{"formula": "H in place of one Si atom 4.6 Å below the Si/Ti-terminated C54-TiSi2(131) surface", "case": "axes a < b < c, H sits at the side of the vacancy, whose formation is included", "xc": "r²SCAN+rVV10 on rescaled rev-vdW-DF2 geometries", "remark": "the same calculation in rev-vdW-DF2 missed its lab check on pure metals", "defect formation energy of substitutional H at Si site, referenced to gaseous ½ H2 and elemental solid Si [eV]": 2.18}
{"formula": "Al/Ru-terminated RuAl(110) with one Al atom 2.1 Å below the surface replaced by Zr", "xc": "rev-vdW-DF2", "remark": "this method missed its lab check on pure metals", "ΔE_sub (Zr from Zr(s), Al to Al(s)) [eV]": -0.19, "energy change on moving the impurity to this site from an equivalent site 4.2 Å below the surface [eV]": -0.10}
{"formula": "Zr in place of one Mo atom 1.2 Å below the Si-terminated hexagonal MoSi2(10-11) surface", "xc": "rev-vdW-DF2", "remark": "this method missed its lab check on pure metals", "ΔE_sub (Zr from Zr(s), Mo to Mo(s)) [eV]": -0.49, "energy change on moving the impurity to this site from an equivalent site 4.6 Å below the surface [eV]": -0.59}
{"formula": "Cu in place of one Ti atom 0.2 Å below the Si/Ti-terminated Ti5Si3(0001) surface", "xc": "r²SCAN+rVV10 on rescaled rev-vdW-DF2 geometries", "remark": "the same calculation in rev-vdW-DF2 missed its lab check on pure metals; the slab may have a lower magnetic state", "ΔE_sub (Cu from Cu(s), Ti to Ti(s)) [eV]": 0.76, "energy change on moving the impurity to this site from an equivalent site 5.1 Å below the surface [eV]": -1.37}
{"formula": "Ir in place of one Ti atom 1.3 Å below the Al-terminated Al3Ti(110) surface", "xc": "rev-vdW-DF2", "remark": "this method missed its lab check on pure metals", "ΔE_sub (Ir from Ir(s), Ti to Ti(s)) [eV]": -0.27, "energy change on moving the impurity to this site from an equivalent site 4.0 Å below the surface [eV]": 0.02}
{"formula": "single In-for-Ti substitution 3.1 Å under the mixed Si–Ti termination of TiSi(210)", "case": "axes b < c < a", "xc": "BEEF-vdW on rescaled rev-vdW-DF2 geometries", "remark": "the same calculation in rev-vdW-DF2 missed its lab check on pure metals", "In-on-Ti defect formation energy E_f (chemical potentials: gas-phase InH3 − 3/2 H2 for In, elemental solid for Ti) [eV]": 1.69, "energy change on moving the impurity to this site from an equivalent site 5.1 Å below the surface [eV]": -0.45}